Simulation summary

A (11-20) slab of trigonal SrAlSnH (P3m1) (t_film = 8.9 Å) was studied in DFT-LDA, where its electron affinity equals 3.7 eV. Within r2SCAN meta-GGA, a (11-20) slab of rhombohedral ScCdInO4 (R3m) (t_film = 3.4 Å) is found to have an electron affinity of 3.8 eV. A (0001) slab of lonsdaleite (carbon) (slab thickness 8.3 Å, H-passivated) was studied in PBE+D3(BJ), where its electron affinity equals 0.9 eV. A two-dimensional structure of O1-nickel dioxide (number of layers: 1) was studied in DFT-LDA, where its electron affinity equals 7.2 eV. A two-dimensional structure of rhombohedral GeBi2Te4 (R-3m) (number of layers: 1) was studied in rev-vdW-DF2, where its electron affinity equals 4.4 eV. A Ga(W) center in a sheet of ordered W0.5Mo0.5S2 (doped with 25% gallium) was studied in HSE06 hybrid DFT, where its electron affinity equals 5.5 eV. The (100) surface of Al2SeS (Pmn21) (5.6 Å film) was studied in HSE06@PBE, where its electron affinity equals 4.1 eV. Within PBE+U, a (010) slab of monoclinic ScCu3In2O6 (C2/m) (t_film = 14.8 Å) is found to have an electron affinity of 3.5 eV. Experimentally, TiO2 (rutile, P42/mnm) has an electron affinity of 4 eV. The (100) surface of TiO2-II (Pbcn) (11.3 Å film) was studied in PBE0, where its electron affinity equals 4.5 eV. Within PBE+D4, a sheet of BiSb3Se2Te4 (Cm) (1 layer) is found to have an electron affinity of 4.3 eV. Within DFT (PBE), a two-dimensional structure of monoclinic SnBiSbTe4 (C2/m) (number of layers: 1) is found to have an electron affinity of 4.3 eV. As measured, Cs2O (R-3m) has an electron affinity of 0.6 eV (approximate). Within r2SCAN meta-GGA, the (11-20) surface of Cs2O (R-3m) (10.7 Å film) is found to have an electron affinity of 1.2 eV. The (100) surface of NaZnSb (P4/nmm) (4.4 Å film) was studied in RPBE, where its electron affinity equals 2.3 eV. Within PBE+D4, a (100) slab of tetragonal NaCuSe (P4/nmm) (t_film = 10.1 Å) is found to have an electron affinity of 3.5 eV. Experiment gives SnS2 (P-3m1) an electron affinity of 4.2 eV. A two-dimensional structure of 1T-tin(IV) sulfide (number of layers: 1) was studied in DFT-LDA, where its electron affinity equals 5.6 eV. In the lab, GeTe (R3m) shows an electron affinity of 4.2 eV (2e+20 carriers per cm³, from Al-Al2O3-GeTe junction, tunnelling). Within HSE06@PBE, a (11-20) slab of alpha-germanium monotelluride (t_film = 12.5 Å) is found to have an electron affinity of 3.9 eV.